| formula | symmetry | functional | result |
|---|---|---|---|
| Hf₃CSb | Cmcm | r2SCAN | EFG V_zz (C) -0.41 ×10²¹ V/m²; EFG asymmetry parameter η at the C site 0.76; EFG V_zz (Sb) -6.58 ×10²¹ V/m²; EFG asymmetry parameter η at the Sb site 0.82; Sb quadrupolar coupling constant C_Q (absolute value) 86.4 MHz; highest Sb NQR frequency 23.5 MHz |
| SrLa₃Bi₄ | P2/c | r2SCAN+rVV10 | EFG V_zz (Sr) 0.23 ×10²¹ V/m²; EFG asymmetry parameter η at the Sr site 0.11; Sr quadrupolar coupling constant C_Q (absolute value) 1.73 MHz; highest Sr NQR frequency 0.288 MHz |
| LaRh2Sn2 | I4/mmm | r2SCAN | EFG V_zz (Sn) 8.53 ×10²¹ V/m²; EFG asymmetry parameter η at the Sn site 0.00 |
| LaPtAuSi₂ | P4/nmm | r2SCAN | EFG V_zz (La) 3.45 ×10²¹ V/m²; EFG asymmetry parameter η at the La site 0.00; La quadrupolar coupling constant C_Q (absolute value) 17.2 MHz; highest La NQR frequency 3.68 MHz |
| ZrMoP | Pnma | r2SCAN | EFG V_zz (Zr) 1.69 ×10²¹ V/m²; EFG asymmetry parameter η at the Zr site 0.05; Zr quadrupolar coupling constant C_Q (absolute value) 7.20 MHz; highest Zr NQR frequency 2.16 MHz; EFG V_zz (Mo) 4.53 ×10²¹ V/m²; EFG asymmetry parameter η at the Mo site 0.94 |
| SrYAuS₃ | P2₁/m | r2SCAN | EFG V_zz (Sr) 2.82 ×10²¹ V/m²; EFG asymmetry parameter η at the Sr site 0.17; Sr quadrupolar coupling constant C_Q (absolute value) 20.8 MHz; highest Sr NQR frequency 3.46 MHz; EFG V_zz (Y) 1.16 ×10²¹ V/m²; EFG asymmetry parameter η at the Y site 0.43 |
| CrRh₆Zn₅ | Cmmm | r2SCAN | EFG V_zz (Cr) 0.23 ×10²¹ V/m²; EFG asymmetry parameter η at the Cr site 0.16; Cr quadrupolar coupling constant C_Q (absolute value) 0.835 MHz; highest Cr NQR frequency 0.419 MHz |
| tavorite V(PO₄)F | - | r2SCAN+U | EFG V_zz (F) 12.2 ×10²¹ V/m²; EFG asymmetry parameter η at the F site 0.03 |
| LiTlTcBr6 | P-31c | r2SCAN+rVV10 | EFG V_zz (Li) 0.011 ×10²¹ V/m²; EFG asymmetry parameter η at the Li site 0.04; Li quadrupolar coupling constant C_Q (absolute value) 0.010 MHz; highest Li NQR frequency 0.005 MHz; EFG V_zz (Tl) -4.75 ×10²¹ V/m²; EFG asymmetry parameter η at the Tl site 0.03 |
| CaAu₂ZnAl₂ | P3̄m1 | r2SCAN | EFG V_zz (Ca) -0.77 ×10²¹ V/m²; EFG asymmetry parameter η at the Ca site 0.00; Ca quadrupolar coupling constant C_Q (absolute value) 0.757 MHz; highest Ca NQR frequency 0.162 MHz; EFG V_zz (Zn) 1.31 ×10²¹ V/m²; EFG asymmetry parameter η at the Zn site 0.00 |
| Sr₃SiO₅ | I4/mcm | r2SCAN | EFG V_zz (Si) -1.12 ×10²¹ V/m²; EFG asymmetry parameter η at the Si site 0.00 |
| Sr2NiSi3 | Pmm2 | r2SCAN | EFG V_zz (Ni) -2.77 ×10²¹ V/m²; EFG asymmetry parameter η at the Ni site 0.32; Ni quadrupolar coupling constant C_Q (absolute value) 10.8 MHz; highest Ni NQR frequency 5.51 MHz |
| AgCrSnS₃ | Cmcm | r2SCAN | EFG V_zz (Ag) -15.0 ×10²¹ V/m²; EFG asymmetry parameter η at the Ag site 0.29; EFG V_zz (Cr) 4.93 ×10²¹ V/m²; EFG asymmetry parameter η at the Cr site 0.24; Cr quadrupolar coupling constant C_Q (absolute value) 17.9 MHz; highest Cr NQR frequency 9.02 MHz |
| LiThPt₂Ga₂ | P3̄m1 | r2SCAN | EFG V_zz (Li) 0.01 ×10²¹ V/m²; EFG V_zz (Th) -13.1 ×10²¹ V/m²; EFG asymmetry parameter η at the Th site 0.00; Th quadrupolar coupling constant C_Q (absolute value) 981 MHz; highest Th NQR frequency 294 MHz; EFG V_zz (Ga) 6.24 ×10²¹ V/m² |
| Ca₂MgMnSe₄ | P2/m | r2SCAN | EFG V_zz (Mg) 0.152 ×10²¹ V/m²; EFG asymmetry parameter η at the Mg site 0.10; Mg quadrupolar coupling constant C_Q (absolute value) 0.733 MHz; highest Mg NQR frequency 0.220 MHz; EFG V_zz (Mn) 0.43 ×10²¹ V/m²; EFG asymmetry parameter η at the Mn site 0.17 |
| Rb₂AgBr₂Cl₂ | Pmm2 | r2SCAN+rVV10 | EFG V_zz (Cl) 13.3 ×10²¹ V/m²; EFG asymmetry parameter η at the Cl site 0.17; Cl quadrupolar coupling constant C_Q (absolute value) 26.3 MHz; highest Cl NQR frequency 13.2 MHz |
| NaTl₂CaCl₅ | Cmc2₁ | r2SCAN+rVV10 | EFG V_zz (Na) -0.89 ×10²¹ V/m²; EFG asymmetry parameter η at the Na site 0.94; Na quadrupolar coupling constant C_Q (absolute value) 2.23 MHz; highest Na NQR frequency 1.27 MHz; EFG V_zz (Ca) 1.28 ×10²¹ V/m²; EFG asymmetry parameter η at the Ca site 0.16 |
| Sr₄SiP₄ | P4₂/nmc | r2SCAN+rVV10 | EFG V_zz (P) 6.89 ×10²¹ V/m²; EFG asymmetry parameter η at the P site 0.48 |
| Na₃PbF₇ | Cm | r2SCAN | EFG V_zz (Pb) 6.72 ×10²¹ V/m²; EFG asymmetry parameter η at the Pb site 0.45 |
| LaZn₂Al₃ | C2/m | r2SCAN | EFG V_zz (La) 2.08 ×10²¹ V/m²; EFG asymmetry parameter η at the La site 0.94; La quadrupolar coupling constant C_Q (absolute value) 10.4 MHz; highest La NQR frequency 2.01 MHz |
| CoZrF6 | R-3m | r2SCAN+U | EFG V_zz (Co) 9.18 ×10²¹ V/m²; EFG asymmetry parameter η at the Co site 0.00; Co quadrupolar coupling constant C_Q (absolute value) 93.2 MHz; highest Co NQR frequency 20.0 MHz; EFG V_zz (Zr) 0.157 ×10²¹ V/m²; EFG asymmetry parameter η at the Zr site 0.06 |
| SrPaBr6 | C2/c | r2SCAN+rVV10 | EFG V_zz (Sr) 2.28 ×10²¹ V/m²; EFG asymmetry parameter η at the Sr site 0.40; Sr quadrupolar coupling constant C_Q (absolute value) 16.8 MHz; highest Sr NQR frequency 2.76 MHz |
| CaCu₂GeSe₄ | I4̄2m | r2SCAN | EFG V_zz (Se) 29.5 ×10²¹ V/m²; EFG asymmetry parameter η at the Se site 0.55 |
| CaBi₄O₉ | P2/c | r2SCAN | EFG V_zz (Ca) -2.14 ×10²¹ V/m²; EFG asymmetry parameter η at the Ca site 0.03; Ca quadrupolar coupling constant C_Q (absolute value) 2.11 MHz; highest Ca NQR frequency 0.452 MHz |
| Ta₆RuRh₅ | Immm | r2SCAN | EFG V_zz (Ru) 0.40 ×10²¹ V/m²; EFG asymmetry parameter η at the Ru site 0.80; Ru quadrupolar coupling constant C_Q (absolute value) 4.40 MHz; highest Ru NQR frequency 1.20 MHz |
| Ag₃ZrCl₇ | Cm | r2SCAN+rVV10 | EFG V_zz (Zr) 1.71 ×10²¹ V/m²; EFG asymmetry parameter η at the Zr site 0.04; Zr quadrupolar coupling constant C_Q (absolute value) 7.26 MHz; highest Zr NQR frequency 2.18 MHz |
| Zr₃CoAl₃Sn₂ | P6̄2m | r2SCAN | EFG V_zz (Zr) -2.81 ×10²¹ V/m²; EFG asymmetry parameter η at the Zr site 0.30; Zr quadrupolar coupling constant C_Q (absolute value) 11.9 MHz; highest Zr NQR frequency 3.52 MHz; EFG V_zz (Co) 1.22 ×10²¹ V/m²; EFG asymmetry parameter η at the Co site 0.00 |
| BaAu2SiTe4 | I222 | r2SCAN+rVV10 | EFG V_zz (Ba) -4.22 ×10²¹ V/m²; EFG asymmetry parameter η at the Ba site 0.74; Ba quadrupolar coupling constant C_Q (absolute value) 24.1 MHz; highest Ba NQR frequency 13.1 MHz; EFG V_zz (Si) 0.55 ×10²¹ V/m²; EFG asymmetry parameter η at the Si site 0.90 |
| TiRh₂Zn | P4/mmm | r2SCAN | EFG V_zz (Zn) -0.88 ×10²¹ V/m²; EFG asymmetry parameter η at the Zn site 0.00; Zn quadrupolar coupling constant C_Q (absolute value) 2.59 MHz; highest Zn NQR frequency 0.778 MHz |
| Ni₅Si₂ | C2/c | r2SCAN | EFG V_zz (Si) -2.23 ×10²¹ V/m²; EFG asymmetry parameter η at the Si site 0.33 |
| K₃PaTe₈ | I4̄2m | r2SCAN+rVV10 | EFG V_zz (Pa) -10.3 ×10²¹ V/m²; EFG asymmetry parameter η at the Pa site 0.00 |
| NiRh₇ | Fm3̄m | r2SCAN | EFG V_zz (Ni) 0.00 ×10²¹ V/m² |